{"compound": "AuAg2GeSe4", "space_group": "I-4, #82", "system": "neutral Ag_Ge, simulation box of 32 atoms", "method": "PBEsol", "remark": "doubtful: the average over energy may be far from the value at the Fermi level itself, and can even change the other way", "average DOS within approximately ±0.4 eV of the Fermi level [states/eV per atom]": 0.523}
{"compound": "1T-NbS2", "method": "r²SCAN+rVV10", "average DOS within approximately ±0.4 eV of the Fermi level [states/eV per atom]": 0.513}
{"compound": "WPt12Cu3", "space_group": "P4/mmm, #123", "system": "Ni_Pt (site 5 of 5), doped with 4.17% nickel", "method": "TM", "average DOS within approximately ±0.4 eV of the Fermi level [states/eV per atom]": 0.849, "spin polarisation of the electronic states near the Fermi level [%]": -3.47, "total spin moment per cell [μB]": 1.343, "highest spin moment of any atom [μB]": 0.767}
{"compound": "Ti2Pt2S3Se5", "space_group": "Pm", "method": "rev-vdW-DF2", "average DOS within approximately ±0.4 eV of the Fermi level [states/eV per atom]": 0.262}
{"compound": "MgLaZnIn2", "space_group": "I-4m2, #119", "system": "neutral V_In, simulation box of 25 atoms", "method": "LDA", "average DOS within approximately ±0.4 eV of the Fermi level [states/eV per atom]": 0.470}
{"compound": "MnIr3Al2", "space_group": "P4/mmm", "method": "r2SCAN", "average DOS within approximately ±0.4 eV of the Fermi level [states/eV per atom]": 0.300, "highest spin moment of any atom [μB]": 3.920}
{"compound": "Ti2VAu", "space_group": "P4_2/mmc, #131", "system": "neutral v_Ti, simulation box of 32 atoms", "method": "HSE06", "average DOS within approximately ±0.4 eV of the Fermi level [states/eV per atom]": 0.485, "spin polarisation of the electronic states near the Fermi level [%]": 5.96, "total spin moment per cell [μB]": 6.087, "highest spin moment of any atom [μB]": 1.786}
{"compound": "RuO2", "space_group": "P42/mnm", "system": "Zr substituting for Ru, 12.5% Zr", "method": "MS-B86bl", "average DOS within approximately ±0.4 eV of the Fermi level [states/eV per atom]": 0.572}
{"compound": "Fe6Co3PtNi2", "space_group": "P4/mmm, #123", "method": "LDA", "average DOS within approximately ±0.4 eV of the Fermi level [states/eV per atom]": 1.186, "spin polarisation of the electronic states near the Fermi level [%]": -38.23, "highest spin moment of any atom [μB]": 2.572}
{"compound": "ScZr9In2", "space_group": "P4/mmm", "system": "Cd substituting for In, 1 in 8", "method": "OFR2", "average DOS within approximately ±0.4 eV of the Fermi level [states/eV per atom]": 1.113}
{"compound": "Hf2Se3Te", "space_group": "C2/m", "system": "neutral Se vacancy (site 2 of 3), 24-atom cell", "method": "HSE06+D3(BJ)", "average DOS within approximately ±0.4 eV of the Fermi level [states/eV per atom]": 0.211}
{"compound": "Y6Li2Cu10Sn3Ge9", "space_group": "P2, #3", "system": "large pair separation", "method": "AM05", "average DOS within approximately ±0.4 eV of the Fermi level [states/eV per atom]": 0.325}
{"compound": "FeSc2Si2", "space_group": "Immm, #71", "method": "r²SCAN+rVV10", "average DOS within approximately ±0.4 eV of the Fermi level [states/eV per atom]": 0.592}
{"compound": "Ti5Sn3", "space_group": "P6_3/mcm, #193", "system": "Al_Sn, 1 of 12 replaced", "method": "vdW-DF2", "average DOS within approximately ±0.4 eV of the Fermi level [states/eV per atom]": 0.957}
{"compound": "InB2P2As", "space_group": "P3m1, #156", "system": "Se_As, 1 of 4 replaced", "method": "TASK", "average DOS within approximately ±0.4 eV of the Fermi level [states/eV per atom]": 0.155}
{"compound": "MoAl4 intermetallic", "space_group": "Cm", "system": "bismuth incorporated on the aluminum sublattice (site 4 of 7), 1 in 24", "method": "r2SCAN", "average DOS within approximately ±0.4 eV of the Fermi level [states/eV per atom]": 0.185}
{"compound": "MgV2O4", "space_group": "I4_1/amd, #141", "system": "Co_V, 1 of 8 replaced", "method": "PBEsol", "average DOS within approximately ±0.4 eV of the Fermi level [states/eV per atom]": 0.671, "spin polarisation of the electronic states near the Fermi level [%]": -13.71, "total spin moment per cell [μB]": 1.197, "highest spin moment of any atom [μB]": 2.331}
{"compound": "Sn4S7Te", "space_group": "Pm, #6", "system": "In_Sn (site 2 of 4), doped with 12.5% indium", "method": "optB88-vdW", "remark": "doubtful: the average over energy may be far from the value at the Fermi level itself, and can even change the other way", "average DOS within approximately ±0.4 eV of the Fermi level [states/eV per atom]": 0.383}
{"compound": "TiFeIrIn", "space_group": "F-43m, #216", "method": "PBEsol", "average DOS within approximately ±0.4 eV of the Fermi level [states/eV per atom]": 0.481}
{"compound": "Ta3WCo8", "space_group": "P3m1, #156", "system": "neutral V_Ta (next to 12 Co, 3 Ta and 1 W), simulation box of 36 atoms", "method": "HSE06", "average DOS within approximately ±0.4 eV of the Fermi level [states/eV per atom]": 0.504, "spin polarisation of the electronic states near the Fermi level [%]": -5.82, "total spin moment per cell [μB]": 48.54, "highest spin moment of any atom [μB]": 2.086}
{"compound": "Pt3Sn2", "space_group": "Pnma", "method": "PBEsol", "average DOS within approximately ±0.4 eV of the Fermi level [states/eV per atom]": 0.385}
{"compound": "Li2AuGe", "space_group": "F-43m, #216", "system": "neutral V_Au, simulation box of 32 atoms", "method": "r2SCAN", "average DOS within approximately ±0.4 eV of the Fermi level [states/eV per atom]": 0.267}
{"compound": "Rh3S8", "space_group": "R-3", "system": "P substituting for S (4-fold site), 1 in 24", "method": "LAK", "average DOS within approximately ±0.4 eV of the Fermi level [states/eV per atom]": 0.311}
{"compound": "Ta4MoWO12", "space_group": "C2/m, #12", "method": "PBEsol", "average DOS within approximately ±0.4 eV of the Fermi level [states/eV per atom]": 0.473, "spin polarisation of the electronic states near the Fermi level [%]": 7.31, "highest spin moment of any atom [μB]": 1.477}